When YHfZr₂N₄ (R3m, No. 160) is calculated with r²SCAN, the V/N is 12.5 Å³ per atom.

When PtTeCl₂ (C2/m, No. 12) is calculated with rev-vdW-DF2, the V/N is 28.4 Å³ per atom.

We ran PBE on Fe2Zr3Ta2O13 (Cm) and found that its V/N is 13.7 Å³ per atom.

When AgMnF3 (R3m) is calculated with r²SCAN+U, the V/N is 15.2 Å³ per atom.